## (100) tetragonal Zr-Co-Pd-Pb compound Zr4CoPd4Pb4 surface (P-42m, tetragonal)
r2SCAN meta-GGA results
surface energy per unit area: 1.3 J m-2

## trigonal AgInS2 (silver indium disulfide) (P3m1, trigonal), (01-11) surface plane
r2SCAN meta-GGA results
surface energy per unit area: 0.3 J m-2

## (110) monoclinic hafnium tantalum gallium silicide Hf3TaGaSi surface (C2, monoclinic)
r2SCAN meta-GGA results
surface energy per unit area: 2.3 J m-2

## Ca5Ni9 (R3m), (10-17) surface
r2SCAN meta-GGA results
surface energy per unit area: 1.1 J m-2

## Pb3Os2O8 (P2/m), (010) surface
r2SCAN meta-GGA results
surface energy per unit area: 0.3 J m-2

## VMo (Pm-3m), (111) surface
r2SCAN meta-GGA results
surface energy per unit area: 3.2 J m-2

## (01-18) rhombohedral Li6Cd2O2(O2)3 surface (R3m, rhombohedral)
r2SCAN+rVV10 results
surface energy per unit area: 0.8 J m-2

## Bi2Mg10Te7 (P21), (001) surface
r2SCAN+rVV10 results
surface energy per unit area: 0.4 J m-2

## (11-21) hexagonal V-Co-Pd compound VCo3Pd2 surface (P-62m, hexagonal)
r2SCAN meta-GGA results
surface energy per unit area: 1.9 J m-2

## Li12La3As7 (P1), (001) surface
r2SCAN meta-GGA results
surface energy per unit area: 0.5 J m-2

## (112) orthorhombic titanium copper silicide TiCuSi surface (Pnma, orthorhombic)
r2SCAN meta-GGA results
surface energy per unit area: 2.0 J m-2

## BiSb (Pnma), (001) surface
r2SCAN+D4 results
surface energy per unit area: 0.3 J m-2

## (10-11) hexagonal vanadium osmium iridium boride V9Os3Ir2B22 surface (P-6m2, hexagonal)
r2SCAN meta-GGA results
surface energy per unit area: 3.4 J m-2

## (511) orthorhombic niobium bismuth antimonide Nb6BiSb surface (Fmmm, orthorhombic)
r2SCAN meta-GGA results
surface energy per unit area: 1.4 J m-2

## (10-11) anti-La2O3-type Mg3Sb2 surface
r2SCAN meta-GGA results
surface energy per unit area: 0.6 J m-2

## (101) orthorhombic magnesium titanium tantalum nitride MgTiTa2N4 surface (Pmma, orthorhombic)
r2SCAN meta-GGA results
surface energy per unit area: 2.4 J m-2

## (201) tetragonal potassium thallium bismuth fluoride K2TlBi2F10 surface (P4/m, tetragonal)
r2SCAN meta-GGA results
surface energy per unit area: 0.3 J m-2

## (010) orthorhombic Co-Be compound Co2Be surface (Pnma, orthorhombic)
r2SCAN meta-GGA results
surface energy per unit area: 2.3 J m-2

## TaMn2Fe6 (Imm2), (010) surface
r2SCAN meta-GGA results
surface energy per unit area: 2.2 J m-2

## (31-1) monoclinic Sr4Ru2TeO12 surface (C2/m, monoclinic)
r2SCAN meta-GGA results
surface energy per unit area: 0.9 J m-2

## (10-2) triclinic titanium vanadium oxide Ti6VO12 surface (P1, triclinic)
r2SCAN meta-GGA results
surface energy per unit area: 0.9 J m-2

## (100) monoclinic ZnGeSb2 surface (P2_1/c, monoclinic)
r2SCAN+rVV10 results
surface energy per unit area: 0.5 J m-2

## Zr2Ta2CuC3 (P63/mmc), (10-11) surface
r2SCAN meta-GGA results
surface energy per unit area: 2.2 J m-2

## hexagonal HfN (hafnium(III) nitride) (P6_3/mmc, hexagonal), (20-21) surface plane
r2SCAN meta-GGA results
surface energy per unit area: 2.2 J m-2